Calculated properties

According to r²SCAN shifted to the HSE06 gap, ordered Ba<sub>1.5</sub>Ca<sub>0.5</sub>Sn (#72) has a refractive index along the a axis at 589 nm of 3.94, a refractive index along the b axis at 589 nm of 4.53 and a refractive index n in the crystallographic c direction at λ = 589 nm of 3.77.

According to r²SCAN+rVV10 shifted to the HSE06 gap, C<sub>14</sub>H<sub>20</sub>O<sub>8</sub> (#5) has a refractive index along the b axis at 589 nm of 1.55, an index of refraction at 36° to the a-axis for a wavelength of 589 nm of 1.59 and a refractive index at 589 nm at 32° to the c axis of 1.60.

At the r²SCAN+rVV10 shifted to the HSE06 gap level, Ni(N<sub>2</sub>H<sub>4</sub>)<sub>3</sub>(NO<sub>3</sub>)<sub>2</sub> (#165) shows a n<sub>o</sub>(589 nm) of 1.75 and a refractive index n in the crystallographic c direction at λ = 589 nm of 1.59.

According to r²SCAN+rVV10 shifted to the HSE06 gap, TlTaOBr<sub>2</sub>Cl<sub>2</sub> (#5) has a refractive index along the b axis at 589 nm of 2.26, an index of refraction at 33° to the a-axis for a wavelength of 589 nm of 2.27 and a refractive index at 589 nm at 17° to the c axis of 2.48.

According to r²SCAN shifted to the HSE06 gap, tetragonal calcium tin nitride CaSnN2 (I-42d) has a n<sub>o</sub>(589 nm) of 2.48 and a refractive index n in the crystallographic c direction at λ = 589 nm of 2.52.

According to r²SCAN+U shifted to the HSE06 gap, brackebuschite (Pb<sub>2</sub>MnV<sub>2</sub>O<sub>8</sub>(OH)) has a refractive index along the b axis at 589 nm of 2.19, a refractive index at 589 nm normal to the bc plane of 2.22 and a refractive index n in the crystallographic c direction at λ = 589 nm of 2.34.

According to r²SCAN+U shifted to the HSE06 gap, FeOF (Pnma) has a refractive index along the a axis at 589 nm of 1.85, a refractive index along the b axis at 589 nm of 2.04 and a refractive index n in the crystallographic c direction at λ = 589 nm of 2.03.

At the r²SCAN shifted to the HSE06 gap level, Na<sub>4</sub>SeO<sub>5</sub> (#79) shows a n<sub>o</sub>(589 nm) of 1.75 and a refractive index n in the crystallographic c direction at λ = 589 nm of 1.61.

At the r²SCAN shifted to the HSE06 gap with spin–orbit coupling level, HfI<sub>4</sub> (hafnium tetraiodide) (#15) shows a refractive index at 589 nm at 39° to the c axis of 2.45, a refractive index along the b axis at 589 nm of 2.52 and an index of refraction at 12° to the a-axis for a wavelength of 589 nm of 2.53.

According to r²SCAN+rVV10 shifted to the HSE06 gap, Sr<sub>6</sub>Bi<sub>2</sub>P (#14) has an index of refraction at 3° to the a-axis for a wavelength of 589 nm of 3.09, a refractive index along the b axis at 589 nm of 3.41 and a 589 nm index of refraction with vibration direction nearly normal to (001) of 3.45.

According to r²SCAN shifted to the HSE06 gap, Tl<sub>2</sub>MgSnO<sub>6</sub> (#146) has a n<sub>o</sub>(589 nm) of 2.41 and a refractive index n in the crystallographic c direction at λ = 589 nm of 2.30.

At the r²SCAN+U+rVV10 shifted to the HSE06 gap level, RbAgMnCl<sub>4</sub> (#11) shows a refractive index along the b axis at 589 nm of 1.75, an index of refraction at 39° to the a-axis for a wavelength of 589 nm of 1.76 and a refractive index at 589 nm at 23° to the c axis of 1.80.

According to r²SCAN shifted to the HSE06 gap, SrCaZn<sub>2</sub>As<sub>3</sub> (#12) has a refractive index at 589 nm at 58° to the c axis of 3.47, a refractive index along the b axis at 589 nm of 3.61 and an index of refraction at 21° to the a-axis for a wavelength of 589 nm of 3.61.

According to r²SCAN+rVV10 shifted to the HSE06 gap, TlHgNpBr<sub>6</sub> (#149) has a n<sub>o</sub>(589 nm) of 2.29 and a refractive index n in the crystallographic c direction at λ = 589 nm of 2.96.

At the r²SCAN+rVV10 shifted to the HSE06 gap level, AuSn2SeS3 (R-3m) shows a n<sub>o</sub>(589 nm) of 3.90 and a refractive index n in the crystallographic c direction at λ = 589 nm of 3.07.

According to r²SCAN+rVV10 shifted to the HSE06 gap, Sr3AlSb3 (Pnma) has a refractive index along the a axis at 589 nm of 3.77, a refractive index along the b axis at 589 nm of 3.96 and a refractive index n in the crystallographic c direction at λ = 589 nm of 4.22.

According to r²SCAN+U shifted to the HSE06 gap, CdMoO2(PO4) (P21/c) has a refractive index at 589 nm at 21° to the c axis of 1.97, an index of refraction at 40° to the a-axis for a wavelength of 589 nm of 2.02 and a refractive index along the b axis at 589 nm of 2.05.

According to r²SCAN+rVV10 shifted to the HSE06 gap, C<sub>13</sub>H<sub>18</sub>BrNO<sub>2</sub>S (#2) has a refractive index at 589 nm in a direction 32° from the b axis of 1.62, an index of refraction at 24° to the a-axis for a wavelength of 589 nm of 1.78 and a refractive index at 589 nm at 13° to the c axis of 1.81.

According to r²SCAN shifted to the HSE06 gap, TlZn<sub>2</sub>F<sub>5</sub> (#63) has a refractive index along the a axis at 589 nm of 1.71, a refractive index along the b axis at 589 nm of 1.73 and a refractive index n in the crystallographic c direction at λ = 589 nm of 1.73.

At the r²SCAN+rVV10 shifted to the HSE06 gap level, C<sub>9</sub>H<sub>16</sub>O (#144) shows a n<sub>o</sub>(589 nm) of 1.62 and a refractive index n in the crystallographic c direction at λ = 589 nm of 1.61.

According to r²SCAN+rVV10 shifted to the HSE06 gap, C<sub>16</sub>H<sub>15</sub>BrN<sub>2</sub>S<sub>2</sub> (#2) has a refractive index at 589 nm in a direction 22° from the b axis of 1.62, an index of refraction at 6° to the a-axis for a wavelength of 589 nm of 2.00 and a refractive index at 589 nm at 29° to the c axis of 2.25.

According to r²SCAN shifted to the HSE06 gap, CaLa2ZrO6 (R3) has a n<sub>o</sub>(589 nm) of 2.03 and a refractive index n in the crystallographic c direction at λ = 589 nm of 1.98.

According to r²SCAN shifted to the HSE06 gap, Ag<sub>2</sub>CuP<sub>4</sub>O<sub>12</sub> (#15) has an index of refraction at 46° to the a-axis for a wavelength of 589 nm of 1.65, a refractive index at 589 nm at 40° to the c axis of 1.67 and a refractive index along the b axis at 589 nm of 1.71.

According to r²SCAN+U shifted to the HSE06 gap, CsK<sub>2</sub>Mo<sub>3</sub>F<sub>12</sub> (#166) has a n<sub>o</sub>(589 nm) of 1.51 and a refractive index n in the crystallographic c direction at λ = 589 nm of 1.55.